{"formula": "fluorinated wurtzite ZnO(101̄0) with 11.9 F per nm²", "case": "surface Zn atom (bonded to 3 F and O, and to O of the adsorbate; 1.2 Å below the adsorbate-free surface's top heavy atom) beside intact adsorbed HCOOH, θ = 0.75 nm⁻²", "xc": "PBEsol ΔSCF on r2SCAN+rVV10 geometries", "remark": "its lab check passed, but had no case like this; the surface is metastable, as it has a lower form; at best metastable, as a reacted form is lower", "Zn 2p3/2 binding energy shift relative to the substrate peak [eV]": 0.37}
{"formula": "hydroxylated α-Al2O3(0001), with 15.3 bridging OH per nm²", "case": "Zn atom (bonded to 3 O of the surface) of the adsorbed product of the step O-H* + O-ZnEt* → (O)2Zn* + C2H6 (earlier: ZnEt2 binds at O-H and loses Et as C2H6), coverage 0.73 per nm²", "xc": "HSE06 ΔSCF on r2SCAN+rVV10 geometries", "remark": "not checked against measurements; the product may have lower forms", "Zn 2p3/2 core-level shift vs. Zn bonded to 2 C in gas-phase diethylzinc [eV]": -2.56}
{"formula": "bare Rh(111)", "case": "Zn atom (bonded to 3 Rh of the surface) of the adsorbed product of the step ZnEt* → Zn* + Et* (earlier: ZnEt2 dissociates at its bond to Et), coverage 1.01 per nm²", "xc": "RPBE ΔSCF on r2SCAN+rVV10 geometries", "remark": "not checked against measurements; the product may have lower forms", "work-function-corrected Zn 2p3/2 core-level shift relative to Zn bonded to 2 C in gaseous ZnEt2 (adsorbate-free surface Φ added) [eV]": -2.26}
{"formula": "amorphous InGaZnO₄ with 6.9 OH groups/nm²", "case": "surface Zn atom (bonded to 4 O; 2.6 Å below the adsorbate-free surface's top heavy atom) beside the adsorbed product of the step O-BCl2* + H2O → O-BCl(OH)* + HCl (earlier: BCl3 binds at O-H and loses Cl as HCl), θ = 0.86 nm⁻²", "xc": "PBEsol ΔSCF on r2SCAN+rVV10 geometries", "remark": "its lab check passed, but had no case like this; one small patch, and a learned potential made the glass; the surface is metastable, as it has a lower form; the product may have lower forms", "Zn 2p3/2 binding energy shift relative to the substrate peak [eV]": 0.21}